{"formula": "CrIr", "sg": "P-6m2", "case": "(11-20) surface plane, 12.0-Å-thick slab", "xc": "TM", "surface energy per unit area [J/m^2]": 3.66}
{"formula": "Br4F2Rb2V", "sg": "I4/mmm", "case": "(101) surface plane, 11.6-Å-thick slab", "xc": "DFT (r2SCAN)", "surface energy per unit area [J/m^2]": 0.07}
{"formula": "Y2C", "sg": "Fd-3m", "case": "(001) surface, 10.2 Å film", "xc": "DFT-PBEsol", "surface energy per unit area [J/m^2]": 0.97}
{"formula": "BaCa3Ge2", "sg": "Pmc21", "case": "(110) surface, 8.6 Å film", "xc": "PET-OMAD-S (machine-learned potential)", "surface energy per unit area [J/m^2]": 0.59}
{"formula": "Pb3SSeTe", "sg": "C2/m", "case": "(100) surface plane, 13.0-Å-thick slab", "xc": "r2SCAN+rVV10", "remark": "doubtful: it includes the strain energy of another functional's geometry", "surface energy per unit area [J/m^2]": 0.44}
{"formula": "Bi2In3La", "sg": "C2/c", "case": "(001) surface plane, 13.8-Å-thick slab", "xc": "hybrid DFT (HSE06)", "remark": "doubtful: it includes the strain energy of another functional's geometry", "surface energy per unit area [J/m^2]": 0.30}
{"formula": "MgLa2Pt2Al3", "sg": "Cm", "case": "(010) surface, 4.3 Å film", "xc": "PET-MAD-S 1.6 (machine-learned potential)", "surface energy per unit area [J/m^2]": 1.37}
{"formula": "Al4CoIrNi2", "sg": "I4mm", "case": "(100) surface plane, 8.0-Å-thick slab", "xc": "DFT (r2SCAN)", "surface energy per unit area [J/m^2]": 1.97}
{"formula": "AgCu", "sg": "Cmmm", "case": "(001) surface plane, 12.4-Å-thick slab", "xc": "DFT (r2SCAN)", "surface energy per unit area [J/m^2]": 1.32}
{"formula": "Al3Ni2Pd", "sg": "P4/mmm", "case": "(101) surface plane, 13.8-Å-thick slab", "xc": "hybrid DFT (HSE06)", "remark": "doubtful: it includes the strain energy of another functional's geometry", "surface energy per unit area [J/m^2]": 2.10}
{"formula": "RhPdO2", "sg": "R-3m", "case": "(10-10) surface, 4.4 Å film", "xc": "HISS", "remark": "doubtful: it includes the strain energy of another functional's geometry", "surface energy per unit area [J/m^2]": 2.20}
{"formula": "Co4ZnGa3", "sg": "R-3m", "case": "(10-10) surface, 4.6 Å film", "xc": "hybrid DFT (HSE06)", "remark": "doubtful: it includes the strain energy of another functional's geometry", "surface energy per unit area [J/m^2]": 0.88}
{"formula": "BrCuINa", "sg": "P3m1", "case": "(11-20) surface plane, 8.7-Å-thick slab", "xc": "BEEF-vdW", "remark": "doubtful: it includes the strain energy of another functional's geometry", "surface energy per unit area [J/m^2]": 0.14}
{"formula": "AgSbSe", "sg": "Pnma", "case": "(010) surface plane, 4.3-Å-thick slab", "xc": "DFT-PBEsol", "surface energy per unit area [J/m^2]": 0.32}
{"formula": "YCu2Ga2", "sg": "P4/nmm", "case": "(100) surface, 8.1 Å film", "xc": "DFT-PBEsol", "surface energy per unit area [J/m^2]": 1.45}
{"formula": "Sc2Mn2CSi2", "sg": "I4/mmm", "case": "(100) surface, 3.8 Å film", "xc": "DFT (r2SCAN)", "surface energy per unit area [J/m^2]": 1.54}